DFT results

According to B3LYP-D4/C-PCM, the third transition state of the Si-N cleavage reaction in the aqueous etching of SiCN by H$_{3}$PO$_{4}$ (modeled with the Si(NH$_{2}$)$_{3}$-NHCH$_{3}$ cluster) (3 further explicit waters, etchant at 1 mol/L, associative path; at this point: Si-O forms) has an interatomic distance r(Si-N) for the bond to the departing group of 1.931 Å, a magnitude of the imaginary wavenumber of 162 cm-1, a silicon–oxygen separation along the forming bond of 2.396 Å and a ∠(incoming group···central atom–leaving group) of 75 °.
According to B3LYP-D4/C-PCM, the third transition state for HF-assisted hydrolysis of the Si–N bond in the silicon nitride cluster model Si(NH$_{2}$)$_{3}$-NH$_{2}$ in aqueous solution (3 further explicit waters, etchant at 1 mol/L, associative path; at this point: 2 H transfers) has an interatomic distance r(Si-N) for the bond to the departing group of 1.805 Å and a magnitude of the imaginary wavenumber of 546 cm-1.
At the B3LYP-D4/C-PCM level, the fourth transition state in the aqueous cleavage of the Si-N bond of Si(NH2)2(OH)-NHSiH3 (a cluster model of silicon nitride) by NH2OH (by its O) (3 further explicit waters, etchant at 1 mol/L, associative path; at this point: Si-N breaks) shows an interatomic distance r(Si-N) for the bond to the departing group of 2.455 Å and a magnitude of the imaginary wavenumber of 163 cm-1.
According to ωB97X-D3(BJ), the transition state of the gas-phase reaction Si(CH3)2(N(CH3)2)2 + Si(OH)(CH3)(OSiH3)2 → Si(CH3)(OSiH3)2(OSi(CH3)2(N(CH3)2)) + HN(CH3)2 (singlet path; second reactant: a molecular model of a silanol beside a methyl; surface modeled: a low-k organosilicate) has a bond-breaking Si···N distance of 1.92 Å, a MBO(Si–N) for the breaking bond of 0.72, a bond-breaking H···O distance of 1.65 Å, a MBO(H–O) for the breaking bond of 0.12, an interatomic distance R(Si-O) of the incipient bond of 2.30 Å and a Mayer bond order of the developing silicon–oxygen bond of 0.29.